Calculated properties

a dielectric-dependent hybrid + SOC run on interface of strontium hafnate with lead titanate, strained to KNbO₃ (001) (remark: this method failed a lab check: barrier for electrons) finished: conduction band offset Ec(PbTiO₃) − Ec(SrHfO₃) = -2.44 eV
HSE06 + SOC run on interface of indium phosphide with InP₀.₄₃₇₅As₀.₅₆₂₅, strained to InP (001) finished: conduction band offset Ec(InAs₀.₅₆₂₅P₀.₄₃₇₅) − Ec(InP) = -0.261 eV, valence band offset Ev(InP) − Ev(InAs₀.₅₆₂₅P₀.₄₃₇₅) = -0.357 eV, calculated Eg(InP) = 1.38 eV, calculated Eg(InAs₀.₅₆₂₅P₀.₄₃₇₅) = 0.767 eV
HSE06 + SOC run on interface of Ga0.5In0.5Sb with In0.25Al0.375Ga0.375Sb, strained to Ga0.5In0.5Sb (001) finished: conduction band offset Ec(In₀.₂₅Al₀.₃₇₅Ga₀.₃₇₅Sb) − Ec(In₀.₅Ga₀.₅Sb) = 0.359 eV, valence band offset Ev(In₀.₅Ga₀.₅Sb) − Ev(In₀.₂₅Al₀.₃₇₅Ga₀.₃₇₅Sb) = 0.108 eV, calculated Eg(In₀.₅Ga₀.₅Sb) = 0.241 eV, calculated Eg(In₀.₂₅Al₀.₃₇₅Ga₀.₃₇₅Sb) = 0.708 eV
HSE06 + SOC run on Al0.1875Ga0.8125Sb/In0.0625Al0.9375Sb on In0.0625Al0.9375Sb(001) finished: conduction band offset Ec(In₀.₀₆₂₅Al₀.₉₃₇₅Sb) − Ec(Al₀.₁₈₇₅Ga₀.₈₁₂₅Sb) = 0.481 eV, valence band offset Ev(Al₀.₁₈₇₅Ga₀.₈₁₂₅Sb) − Ev(In₀.₀₆₂₅Al₀.₉₃₇₅Sb) = 0.388 eV, calculated Eg(Al₀.₁₈₇₅Ga₀.₈₁₂₅Sb) = 0.648 eV, calculated Eg(In₀.₀₆₂₅Al₀.₉₃₇₅Sb) = 1.52 eV
HSE06 + SOC run on interface of Ga0.5In0.5As with indium arsenide, strained to Ga0.5In0.5As (001) finished: conduction band offset Ec(InAs) − Ec(In₀.₅Ga₀.₅As) = -0.198 eV, valence band offset Ev(In₀.₅Ga₀.₅As) − Ev(InAs) = -0.166 eV, calculated Eg(In₀.₅Ga₀.₅As) = 0.681 eV, calculated Eg(InAs) = 0.317 eV
a dielectric-dependent hybrid + SOC run on K0.5Ag0.5Ta0.5Nb0.5O3/SrHf0.75Ti0.25O3 on K0.5Ag0.5Ta0.5Nb0.5O3(001) (remark: this method failed a lab check: barrier for electrons) finished: conduction band offset Ec(SrHf₀.₇₅Ti₀.₂₅O₃) − Ec(K₀.₅Ag₀.₅Ta₀.₅Nb₀.₅O₃) = 1.49 eV
HSE06 + SOC run on interface of Cd₀.₉₃₇₅Zn₀.₀₆₂₅Se with Mg₀.₆₈₇₅Hg₀.₃₁₂₅Se, strained to Zn₀.₅₆₂₅Cd₀.₄₃₇₅Se (001) finished: conduction band offset Ec(Hg₀.₃₁₂₅Mg₀.₆₈₇₅Se) − Ec(Zn₀.₀₆₂₅Cd₀.₉₃₇₅Se) = 0.265 eV, valence band offset Ev(Zn₀.₀₆₂₅Cd₀.₉₃₇₅Se) − Ev(Hg₀.₃₁₂₅Mg₀.₆₈₇₅Se) = 0.273 eV, calculated Eg(Zn₀.₀₆₂₅Cd₀.₉₃₇₅Se) = 1.34 eV, calculated Eg(Hg₀.₃₁₂₅Mg₀.₆₈₇₅Se) = 1.88 eV
HSE06 + SOC run on interface of GaSb₀.₃₁₂₅As₀.₆₈₇₅ with gallium arsenide, strained to GaAs (001) finished: conduction band offset Ec(GaAs) − Ec(GaAs₀.₆₈₇₅Sb₀.₃₁₂₅) = -0.0782 eV, valence band offset Ev(GaAs₀.₆₈₇₅Sb₀.₃₁₂₅) − Ev(GaAs) = 0.474 eV, calculated Eg(GaAs₀.₆₈₇₅Sb₀.₃₁₂₅) = 0.909 eV, calculated Eg(GaAs) = 1.30 eV
HSE06 + SOC run on interface of GaSb₀.₆₂₅As₀.₃₇₅ with In₀.₄₃₇₅Al₀.₂₅Ga₀.₃₁₂₅As₀.₄₃₇₅Sb₀.₅₆₂₅, strained to GaSb (001) finished: conduction band offset Ec(In₀.₄₃₇₅Al₀.₂₅Ga₀.₃₁₂₅As₀.₄₃₇₅Sb₀.₅₆₂₅) − Ec(GaAs₀.₃₇₅Sb₀.₆₂₅) = 0.161 eV, valence band offset Ev(GaAs₀.₃₇₅Sb₀.₆₂₅) − Ev(In₀.₄₃₇₅Al₀.₂₅Ga₀.₃₁₂₅As₀.₄₃₇₅Sb₀.₅₆₂₅) = 0.246 eV, calculated Eg(GaAs₀.₃₇₅Sb₀.₆₂₅) = 0.254 eV, calculated Eg(In₀.₄₃₇₅Al₀.₂₅Ga₀.₃₁₂₅As₀.₄₃₇₅Sb₀.₅₆₂₅) = 0.661 eV
a dielectric-dependent hybrid + SOC run on interface of PbSn₀.₂₅Hf₀.₇₅O₃ with Y₀.₅La₀.₅ScO₃, strained to LaScO₃ (001) (remark: this method failed a lab check: barrier for electrons) finished: conduction band offset Ec(La₀.₅Y₀.₅ScO₃) − Ec(PbHf₀.₇₅Sn₀.₂₅O₃) = 2.01 eV
HSE06 + SOC run on interface of silicon with Ge₀.₈₁₂₅Si₀.₁₈₇₅, strained to Ge (001) finished: conduction band offset Ec(Si₀.₁₈₇₅Ge₀.₈₁₂₅) − Ec(Si) = 0.761 eV, valence band offset Ev(Si) − Ev(Si₀.₁₈₇₅Ge₀.₈₁₂₅) = -0.406 eV, calculated Eg(Si) = 0.469 eV, calculated Eg(Si₀.₁₈₇₅Ge₀.₈₁₂₅) = 0.824 eV
HSE06 + SOC run on interface of gallium arsenide with Cd₀.₄₃₇₅Zn₀.₅₆₂₅S, strained to Ge (110) (remark: this method failed a lab check: barrier for electrons) finished: conduction band offset Ec(Zn₀.₅₆₂₅Cd₀.₄₃₇₅S) − Ec(GaAs) = -0.240 eV
HSE06 + SOC run on interface of Zn₀.₇₅Mg₀.₂₅O with zinc oxide, strained to Cd₀.₁₈₇₅Zn₀.₈₁₂₅O (0001) finished: conduction band offset Ec(ZnO) − Ec(Mg₀.₂₅Zn₀.₇₅O) = -0.360 eV, calculated Eg(Mg₀.₂₅Zn₀.₇₅O) = 3.04 eV, calculated Eg(ZnO) = 2.47 eV
HSE06 + SOC run on interface of ZnTe0.125Se0.875 with Zn0.8125Hg0.1875Se, strained to ZnTe0.125Se0.875 (001) finished: conduction band offset Ec(Hg₀.₁₈₇₅Zn₀.₈₁₂₅Se) − Ec(ZnSe₀.₈₇₅Te₀.₁₂₅) = -0.490 eV, valence band offset Ev(ZnSe₀.₈₇₅Te₀.₁₂₅) − Ev(Hg₀.₁₈₇₅Zn₀.₈₁₂₅Se) = 0.0844 eV, calculated Eg(ZnSe₀.₈₇₅Te₀.₁₂₅) = 2.07 eV, calculated Eg(Hg₀.₁₈₇₅Zn₀.₈₁₂₅Se) = 1.67 eV
a dielectric-dependent hybrid + SOC run on interface of KSb0.5Ta0.5O3 with Pb0.5Sr0.5TiO3, strained to Pb0.5Sr0.5TiO3 (001) (remark: this method failed a lab check: barrier for electrons) finished: conduction band offset Ec(Sr₀.₅Pb₀.₅TiO₃) − Ec(KTa₀.₅Sb₀.₅O₃) = -1.13 eV
HSE06 + SOC run on interface of Hg₀.₆₈₇₅Cd₀.₃₁₂₅S₀.₅Te₀.₅ with Cd₀.₁₂₅Mg₀.₈₇₅S₀.₃₇₅Te₀.₆₂₅, strained to Zn₀.₂₅Mg₀.₇₅Te (001) finished: conduction band offset Ec(Cd₀.₁₂₅Mg₀.₈₇₅S₀.₃₇₅Te₀.₆₂₅) − Ec(Hg₀.₆₈₇₅Cd₀.₃₁₂₅S₀.₅Te₀.₅) = 1.69 eV, valence band offset Ev(Hg₀.₆₈₇₅Cd₀.₃₁₂₅S₀.₅Te₀.₅) − Ev(Cd₀.₁₂₅Mg₀.₈₇₅S₀.₃₇₅Te₀.₆₂₅) = 0.585 eV, calculated Eg(Hg₀.₆₈₇₅Cd₀.₃₁₂₅S₀.₅Te₀.₅) = 0.226 eV, calculated Eg(Cd₀.₁₂₅Mg₀.₈₇₅S₀.₃₇₅Te₀.₆₂₅) = 2.51 eV